Crystal & Symmetry & System & Functional & Remark & Result \\
\hline
hexagonal AgAuIn & P6$_{3}$/mmc, No. 194 & - & PBE & - & density of states within about 0.2 eV of the Fermi level 0.223 states/eV per atom \\
Re3Mn3Sn2 & Pm & - & r²SCAN & - & density of states within about 0.2 eV of the Fermi level 0.632 states/eV per atom; spin polarisation near the Fermi level -13.95 %; largest spin moment on one atom 3.140 μB \\
orthorhombic Fe$_{2}$HfMgPt$_{2}$ & Imm2, No. 44 & +1% biaxial strain in the (001) plane & PBE & - & density of states within about 0.2 eV of the Fermi level 0.725 states/eV per atom; spin polarisation near the Fermi level -29.96 %; largest spin moment on one atom 2.453 μB; energy relative to the unstrained cell 2.274 meV/atom; mean in-plane stress, positive in tension 2.373 GPa \\
trigonal ZrTe$_{2}$ (zirconium ditelluride) & P$\bar{3}$m1, No. 164 & -1% biaxial strain in the (0001) plane & LDA & - & density of states within about 0.2 eV of the Fermi level 0.337 states/eV per atom; mean Fermi velocity 5.623 10⁵ m/s; energy relative to the unstrained cell 1.794 meV/atom; mean in-plane stress, positive in tension -0.993 GPa \\
trigonal PtSeTe & P3m1, No. 156 & - & PBEsol & - & density of states within about 0.2 eV of the Fermi level 0.346 states/eV per atom; mean Fermi velocity 5.124 10⁵ m/s \\
Co2NiCu & Imm2 & +1.2% shear strain between [100] and [010] & r²SCAN & - & density of states within about 0.2 eV of the Fermi level 0.839 states/eV per atom; mean Fermi velocity 3.268 10⁵ m/s; spin polarisation near the Fermi level -67.63 %; largest spin moment on one atom 1.894 μB \\
delafossite AlAuO$_{2}$ & R$\bar{3}$m, No. 166 & - & r²SCAN & doubtful & density of states within about 0.2 eV of the Fermi level 0.034 states/eV per atom \\
orthorhombic TaW$_{2}$ & Fmmm, No. 69 & - & LDA & - & density of states within about 0.2 eV of the Fermi level 0.460 states/eV per atom; mean Fermi velocity 7.598 10⁵ m/s \\
trigonal ordered Si$_{0.5}$Ge$_{0.25}$Sn$_{0.25}$ & P3m1, No. 156 & - & LDA & - & density of states within about 0.2 eV of the Fermi level 0.106 states/eV per atom \\
Co3Ag3Ga2 & Pmmm & - & PBE & - & density of states within about 0.2 eV of the Fermi level 0.821 states/eV per atom; spin polarisation near the Fermi level -50.55 %; largest spin moment on one atom 1.606 μB \\
TaNbC2 & P-6m2 & - & PBEsol & - & density of states within about 0.2 eV of the Fermi level 0.449 states/eV per atom; mean Fermi velocity 5.902 10⁵ m/s; Drude plasma energy (mean over directions) 6.364 eV; Drude plasma energy (in the basal plane) 5.606 eV; Drude plasma energy (along c) 7.660 eV; resistivity times mean free path, ρλ (mean over directions) 8.457 10⁻¹⁶ Ω m² \\
hexagonal As$_{4}$Mo$_{3}$Ta & P$\bar{6}$m2, No. 187 & +1% uniaxial strain along [0001] & PBE & - & density of states within about 0.2 eV of the Fermi level 0.404 states/eV per atom; energy relative to the unstrained cell 1.279 meV/atom; uniaxial stress, positive in tension 2.509 GPa \\
CoNiAl & P3m1 & - & PBE & - & density of states within about 0.2 eV of the Fermi level 1.035 states/eV per atom; mean Fermi velocity 2.188 10⁵ m/s; spin polarisation near the Fermi level -39.92 %; largest spin moment on one atom 1.280 μB; Drude plasma energy (mean over directions) 4.455 eV; Drude plasma energy (in the basal plane) 4.480 eV \\
trigonal MoN$_{2}$Ti & P$\bar{3}$m1, No. 164 & on the lattice of ZrMoN2 & PBEsol & doubtful & density of states within about 0.2 eV of the Fermi level 0.315 states/eV per atom \\
ε-tantalum nitride & P$\bar{6}$2m, No. 189 & - & AM05 & - & density of states within about 0.2 eV of the Fermi level 0.096 states/eV per atom \\
IrNiCu & P3m1 & - & vdW-DF2 & - & density of states within about 0.2 eV of the Fermi level 1.248 states/eV per atom; mean Fermi velocity 2.729 10⁵ m/s; spin polarisation near the Fermi level -20.43 %; largest spin moment on one atom 0.538 μB \\